Computed values

BaClBr(100) surface [P4/nmm, No. 129], 12.3 Å thick film | GGA-PBE | ionization potential 7.27 eV
Sr3P4(010) surface [Fdd2, No. 43], 8.6 Å thick film | GGA-PBE | ionization potential 3.16 eV